First-principles data

Compound  Symmetry  Case  Method  Remark  Result
Nd2MnReGe2  P-4m2  1 + 1 superlattice  TM  doubtful  density of states within about 0.4 eV of the Fermi level 1.180 states/eV per atom
TaCo4Cu  F-43m  -  SCAN  -  density of states within about 0.4 eV of the Fermi level 0.915 states/eV per atom; spin polarisation near the Fermi level -48.88 %; largest spin moment on one atom 1.632 μB
MgHf2In  P4/mmm  -  MVS  -  density of states within about 0.4 eV of the Fermi level 0.752 states/eV per atom
Ag4SbBi  F-43m  -  rev-vdW-DF2  -  density of states within about 0.4 eV of the Fermi level 0.368 states/eV per atom